r2SCAN+rVV10 predicts that CuPd5Te8 in #216 has a states at Fermi level with spin-orbit coupling of 0.58 per eV per atom.

r2SCAN gives YHf2Ru3 in P4/mmm a states at Fermi level with spin-orbit coupling of 0.30 per eV per atom and a cohesive energy with spin-orbit coupling of 6.44 eV/atom.

r2SCAN gives Hf4AlP in #124 a states at Fermi level with spin-orbit coupling of 0.39 per eV per atom and a cohesive energy with spin-orbit coupling of 5.89 eV/atom.

r2SCAN gives La2Pt3Ga4Al in #115 a states at Fermi level with spin-orbit coupling of 0.56 per eV per atom.